First-principles data

| Crystal | Symmetry | Method | Elastic constant C11 [GPa] | Elastic constant C12 [GPa] | Elastic constant C13 [GPa] | Elastic constant C33 [GPa] | Elastic constant C44 [GPa] |
|---|---|---|---|---|---|---|---|
| NbHfC | No. 160 | PET-OMAD-S (machine-learned potential) | 264.6 | 109.3 | 76.57 | 266.4 | 3.21 |